Computed values

Within r2SCAN+rVV10, a film of AlInN2(010) (Pmc2_1) [wurtzite (10-10)] on BaSe(100) (Fm-3m) is found to have a work of separation of 0.76 J/m², a shortest distance across of 2.77 Å and an interface dipole of 0.94 eV.
a film of CdS(110) (F-43m) on K2SiF6(110) (Fm-3m) was studied in r2SCAN+rVV10, where its work of separation equals 0.33 J/m², its shortest distance across equals 2.49 Å and its interface dipole equals 0.70 eV.
P63/mmc Mg(0001) on Pm-3m VTc(111) was studied in r2SCAN+rVV10, where its work of separation equals 2.91 J/m², its shortest distance across equals 2.65 Å and its contact potential equals -0.29 eV.
Cr(110) on TaN-ended TaN(11−21) (ε-TaN structure) was studied in r2SCAN+rVV10, where its work of separation equals 3.49 J/m², its work of adhesion (at most twice the metal's surface energy) equals 3.49 J/m², its contact angle equals 84 degrees and its spacing equals 2.07 Å.
a film of GdSb(100) (Fm-3m) on C(0001) (P6_3/mmc) was studied in r2SCAN+rVV10, where its work of separation equals 0.33 J/m², its shortest distance across equals 3.69 Å and its contact potential equals -0.23 eV.
Within r2SCAN+rVV10, a film of Nd2O2Se(0001) (P-3m1) on Ca3GeO(110) (Imma) is found to have a work of separation of 1.46 J/m², a shortest distance across of 2.20 Å and an interface dipole of -0.95 eV.
Within r2SCAN+rVV10, a film of Nb2B3(010) (Cmcm) on CuSbS2(001) (Pnma) (remark: this method failed a lab check: work of separation) is found to have a work of separation of 2.71 J/m².
a film of Sc2C(01-11) (P-3m1) on KLaTe2(01-12) (R-3m) was studied in r2SCAN+rVV10 (remark: this method failed a lab check: work of separation), where its work of separation equals 0.94 J/m².
a film of HfZrO4(001) (P-1) [baddeleyite (001)] on La2Si2O7(011) (P2_1/c) was studied in r2SCAN+rVV10, where its work of separation equals 1.27 J/m², its shortest distance across equals 2.14 Å and its interface dipole equals 2.43 eV.
Within r2SCAN+rVV10, a film of AlGaN2(100) (Pmc2_1) [wurtzite (11-20)] on BN(110) (F-43m) is found to have a work of separation of 1.27 J/m², a shortest distance across of 1.45 Å and an interface dipole of -0.99 eV.
a film of CaCO3(21-34) (R-3c) on In4Sn3O12(100) (P-1) was studied in r2SCAN+rVV10, where its work of separation equals 1.48 J/m², its shortest distance across equals 2.18 Å and its interface dipole equals -0.09 eV.
Within r2SCAN+rVV10, a film of BaTiO3(010) (Amm2) on GeSe(001) (Pnma) is found to have a work of separation of 0.70 J/m², a shortest distance across of 1.84 Å and an interface dipole of -0.28 eV.
Nb(110) on N-ended Ti3AlN(001) (antiperovskite structure) was studied in r2SCAN+rVV10, where its work of separation equals 3.54 J/m², its work of adhesion (at most twice the metal's surface energy) equals 3.54 J/m², its contact angle equals 65 degrees and its spacing equals 2.13 Å.
the interface between Cu(001) and LaAlO3(10−10) was studied in r2SCAN+rVV10 (remark: this method failed a lab check: a work of adhesion's change between two substrates), where its work of separation equals 1.00 J/m², its work of adhesion (at most twice the metal's surface energy) equals 1.00 J/m² and its contact angle equals 120 degrees.
the interface between Cr(110) and SrF2(111) was studied in r2SCAN+rVV10 (remark: this method failed a lab check: a work of adhesion's change between two substrates), where its work of separation equals 0.63 J/m², its work of adhesion (at most twice the metal's surface energy) equals 0.63 J/m² and its contact angle equals 143 degrees.
Within r2SCAN+rVV10, a film of MoN(11-20) (P6_3mc) on TaS2(0001) (P6_3/mmc) is found to have a work of separation of 1.68 J/m², a shortest distance across of 2.43 Å and a contact potential of -2.06 eV.
a film of BaNiF6(11-20) (R-3m) on InSe(0001) (R3m) was studied in r2SCAN+rVV10, where its work of separation equals 0.27 J/m², its shortest distance across equals 2.73 Å and its interface dipole equals 1.35 eV.
Within r2SCAN+rVV10, a film of Fe(110) (Im-3m) on RuAl(110) (Pm-3m) is found to have a work of separation of 5.24 J/m², a shortest distance across of 2.50 Å and a contact potential of -0.18 eV.
a film of Ba2OTe(001) (P4/nmm) on SrCO3(101) (Pnma) was studied in r2SCAN+rVV10, where its work of separation equals 0.74 J/m², its shortest distance across equals 2.82 Å and its interface dipole equals 0.57 eV.
the interface between Sb(0001) and NbSi2(0001) was studied in r2SCAN+rVV10, where its work of separation equals 1.20 J/m², its work of adhesion (at most twice the metal's surface energy) equals 0.60 J/m², its contact angle equals 0 degrees and its spacing equals 2.23 Å.
a film of CdP2(010) (Pna2_1) on Sc2O3(100) (Ia-3) was studied in r2SCAN+rVV10, where its work of separation equals 1.21 J/m², its shortest distance across equals 2.21 Å and its interface dipole equals 1.26 eV.
Within r2SCAN+rVV10, a film of PdCu3(100) (Pm-3m) on HfO2(100) (Pca2_1) (remark: this method failed a lab check: work of separation) is found to have a work of separation of 1.26 J/m².
Within r2SCAN+rVV10, R-3c TeO3(10-11) on P213 RuSi(100) is found to have a work of separation of 3.93 J/m², a shortest distance across of 1.63 Å and an interface dipole of 1.18 eV.
Within r2SCAN+rVV10, a film of Sc2C(0001) (P-3m1) on SrTl(111) (Pm-3m) is found to have a work of separation of 1.97 J/m², a shortest distance across of 3.12 Å and a contact potential of 0.74 eV.